Th2CAs in P63/mmc, No. 194, (10-10) surface by r2SCAN+rVV10 → surface energy per unit area 1.21 J m-2
Co20TaSe42 in P-3, No. 147, (10-10) surface, spin-paired calculation by r2SCAN+rVV10 → surface energy per unit area 1.00 J m-2
LiInI2 in I-42d, (211) surface by r2SCAN+rVV10 (remark: perhaps lowered by a distortion) → surface energy per unit area 0.18 J m-2
NbAs in P4/nmm, No. 129, (001) surface by DFT (r2SCAN) → surface energy per unit area 0.38 J m-2
Ga16As15I in P3m1, No. 156, (0001) surface by DFT (r2SCAN) (remark: may be polar) → surface energy per unit area 0.53 J m-2
Lu5CdSc5SiO18 in Pc, (110) surface by DFT (r2SCAN) → surface energy per unit area 1.26 J m-2
Y5Ta2O12 in C2/m, No. 12, (10-1) surface by DFT (r2SCAN) → surface energy per unit area 1.26 J m-2
Ti5Si3C in P63/mcm, (21-31) surface by DFT (r2SCAN) → surface energy per unit area 2.43 J m-2
BaBr2F8 in I-4, No. 82, (100) surface by DFT (r2SCAN) → surface energy per unit area 0.66 J m-2
RbNaSnGeO5 in P21/c, No. 14, (001) surface, different surface termination by DFT (r2SCAN) → surface energy per unit area 0.44 J m-2
TlV8Se14S2 in Pm, (001) surface, another cut by DFT (r2SCAN) → surface energy per unit area 0.06 J m-2
NaCaBiMoO6 in P21, No. 4, (102) surface by DFT (r2SCAN) → surface energy per unit area 0.62 J m-2
RbAgIn2Zr2F16 in P-1, No. 2, (100) surface by DFT (r2SCAN) → surface energy per unit area 0.40 J m-2
CrSi2N4 in R3m, (0001) surface by DFT (r2SCAN) → surface energy per unit area 0.04 J m-2
LiInHfZrS6 in C2/c, (001) surface by r2SCAN+rVV10 → surface energy per unit area 0.60 J m-2
K3Ca12Bi4Se3Br9 in R32, No. 155, (13-41) surface by DFT (r2SCAN) → surface energy per unit area 0.42 J m-2
K3BiTe3 in P213, No. 198, (111) surface by r2SCAN+rVV10 → surface energy per unit area 0.34 J m-2
HfW2B3 in Pnma, No. 62, (102) surface by DFT (r2SCAN) → surface energy per unit area 2.88 J m-2
LiHoS2 in R-3m, No. 166, (10-14) surface by DFT (r2SCAN) → surface energy per unit area 0.54 J m-2
Cr2GeC in R-3m, No. 166, (10-14) surface by DFT (r2SCAN) → surface energy per unit area 1.32 J m-2
Li4ZnWO6 in C2/m, No. 12, (131) surface by DFT (r2SCAN) → surface energy per unit area 0.83 J m-2
Mg5Ag9 in Cm, No. 8, (010) surface by DFT-LDA → surface energy per unit area 1.21 J m-2
CdAl2SiP4 in Pmn21, No. 31, (120) surface by r2SCAN+rVV10 → surface energy per unit area 0.95 J m-2
Li4NH in I41/a, (123) surface by DFT (r2SCAN) → surface energy per unit area 0.64 J m-2